DFT results

HSE06 gives interstitial hydrogen near the SiO2-on-Si0.75Ge0.25(110) interface, Si0.75Ge0.25 strained to Si (0.1 Å into the Si0.75Ge0.25 from interface 2, bonded to 1 O at charge +1, bonded to 1 Si at charge -1) (remark: one site in one model; its depth differs with its charge; this method missed its lab check) an energy of the +1/-1 transition level relative to the valence-band edge of Si0.75Ge0.25 of 0.56 eV, a (+1/-1) charge transition level below the CBM of Si0.75Ge0.25 of 0.33 eV, an E_t − E_v (+1/-1), a-SiO2 of 4.43 eV and a trap depth below the conduction band of amorphous SiO2, +1/-1 transition of 3.04 eV.
transition-state theory on r2SCAN+rVV10 gives bis(ethylcyclopentadienyl)ruthenium adsorbed on a full inhibitor layer of pivalic acid (bound by tBuCOOH + OH* → C5H9O2* + H2O; 2.8 per nm²) on amorphous SiO2 with 4.1 OH per nm² (1.45 nm² cell, gas at 10 Pa) (remark: not checked against measurements; one patch of a glass that a learned potential made; the slab has a lower form; with estimated vibrations) a log10 θ_eq of the intact molecule at 250 °C, neglecting reactions of -8.8.
PBE0-D3(BJ)//ωB97X-D3(BJ) predicts that dissociative electron attachment to gas-phase Fe(allyl) yielding allyl⁻ and Fe (remark: not checked against measurements; a ground state's spin is unsure) has a thermochemical threshold at 0 K of 1.04 eV.
r2SCAN gives the asymmetric 40.5° grain boundary (5 -14 3)/(-5 -13 6) (Σ23) in bcc Mo (remark: not checked against measurements) a γ_GB of 2.13 J m-2.
PBEsol at r2SCAN's lattice predicts that a native N interstitial in gallium nitride GaN (charge -1, Cs symmetry, local vibrational mode: the 3rd highest of 5) has a harmonic vibrational frequency of 834 cm⁻¹.
r2SCAN+rVV10 predicts that BCl3 on mono-H-terminated Ge(100)-(2×1), both dimer atoms carrying one H each (associative (non-dissociative) adsorption at 0.78 nm⁻²) (remark: not checked against measurements) has an adsorption energy, negative when adsorption is favourable of -0.29 eV.
PBEsol at r2SCAN's lattice gives the N–H complex (N_O–H_i) in magnesium oxide MgO (0 charge state, C_3v configuration) a H–N bond length at the defect of 1.026 Å and a H···A distance (A = nearest acceptor faced by the defect H, here O) of 2.207 Å.
r2SCAN+rVV10 predicts that CHF3 on the bare TiN(100) surface (associative (non-dissociative) adsorption at 0.86 nm⁻²) (remark: the program warned about an electronic state) has a net charge of the adsorbed species by Bader partitioning of -0.05 e and a work function change upon adsorption of -0.05 eV.
r2SCAN+rVV10//rev-vdW-DF2 gives CCCHCHO* dissociation to CHCHCC* + O* at the (111) surface of copper (remark: the same calculation in rev-vdW-DF2 missed its lab check) an intrinsic activation energy of the surface step, from the adsorbed reactant of 1.77 eV.
DD-RSH-CAM predicts that Mo in an interstitial position in B-Ta2O5 (remark: a lower state may be missing; less sure for a partly filled d or f shell; this method missed its lab check) has a (5+/4+) charge transition level above the VBM of 2.66 eV, a (5+/4+) charge transition level below the CBM of 3.00 eV, a (4+/3+) charge transition level above the VBM of 3.12 eV and a (4+/3+) charge transition level below the CBM of 2.53 eV.
optB88-vdW//rev-vdW-DF2 gives CH2NC/β-Mo2N(001) (mixed Mo/N termination) (remark: the same calculation in rev-vdW-DF2 missed its lab check; the program warned about an electronic state) a formation energy relative to CH4(g), NH3(g) and H2(g) of 1.87 eV.
optB88-vdW//rev-vdW-DF2 predicts that the reaction Cu(dmap)* → Cu* + dmap* on Al-terminated θ-CuAl2(001) (dmap: 1-dimethylamino-2-propoxide) (remark: this method puts whole depositions too far uphill; the surface itself rearranges) has a ΔE_rxn (species adsorbed separately) of -0.22 eV.